Calculated properties

Formula  Space group  Theory  Cell volume per atom [Å3/atom]
K2Au2Zn  I4/mmm, no. 139  DFT (r2SCAN)  31.4
TbPdAs2  P4/nmm, no. 129  DFT (r2SCAN)  19.6
InGa2N3  Imm2, no. 44  r²SCANh  12.5
MgGaCrO4  P4122, no. 91  r²SCAN+U  10.1